First-principles data

HSE06 run on ZnAl2SnN4 [Pm], Pm order with 46% unlike pairs finished: lattice parameter along the a axis = 5.266 Å, lattice parameter b = 3.236 Å, lattice parameter c = 5.583 Å, calculated density = 5.133 g/cm³, average distance from each atom to its closest neighbor = 1.917 Å
r2SCAN+D3(BJ) run on C12H8N4O2 [C2/m, No. 12] finished: lattice parameter along the a axis = 7.942 Å, lattice parameter b = 6.154 Å, lattice parameter c = 10.13 Å, calculated density = 1.633 g/cm³, average distance from each atom to its closest neighbor = 1.163 Å, β (conventional cell) = 99.35 degrees
r2SCAN run on GaZr4SiC2 [P-6m2, No. 187] finished: lattice parameter along the a axis = 3.333 Å, lattice parameter c = 13.81 Å, calculated density = 6.080 g/cm³, average distance from each atom to its closest neighbor = 2.456 Å
HSE06+D3 run on CdSbO2F [P21/m, No. 11], +2% uniaxial strain parallel to [010] finished: lattice parameter along the a axis = 5.338 Å, lattice parameter b = 4.009 Å, lattice parameter c = 7.376 Å, calculated density = 6.058 g/cm³, average distance from each atom to its closest neighbor = 2.051 Å, minimum distance from O to its nearest neighbors = 1.958 Å
r2SCAN+rVV10 run on SnHf4S4Se6 [P3m1, No. 156], +3% uniaxial strain parallel to [1-100] finished: lattice parameter along the a axis = 3.793 Å, lattice parameter c = 30.27 Å, calculated density = 6.431 g/cm³, average distance from each atom to its closest neighbor = 2.616 Å, minimum distance from Hf to its nearest neighbors = 2.547 Å, largest Hf–ligand distance in the first coordination shell = 2.703 Å
r2SCAN+D3(BJ) run on Mo2TiS8 [P-3m1, No. 164], at a pressure of 3 GPa (remark: doubtful: the cell's symmetry or starting geometry may have kept it from a lower structure) finished: lattice parameter along the a axis = 7.251 Å, lattice parameter c = 4.681 Å, calculated density = 3.866 g/cm³, average distance from each atom to its closest neighbor = 2.246 Å, minimum distance from Ti to its nearest neighbors = 2.351 Å, largest Ti–ligand distance in the first coordination shell = 2.351 Å
PBEsol run on Ag2Co5Ir [Amm2, No. 38], +1% uniaxial strain parallel to [001] finished: lattice parameter along the a axis = 4.195 Å, lattice parameter b = 5.389 Å, lattice parameter c = 8.968 Å, calculated density = 11.51 g/cm³, average distance from each atom to its closest neighbor = 2.474 Å, minimum distance from Co to its nearest neighbors = 2.389 Å
r2SCAN run on VTiSi4 [F222], +3% biaxial strain in the (001) plane finished: lattice parameter along the a axis = 4.802 Å, lattice parameter b = 8.327 Å, lattice parameter c = 8.333 Å, calculated density = 4.209 g/cm³, average distance from each atom to its closest neighbor = 2.491 Å, minimum distance from V to its nearest neighbors = 2.518 Å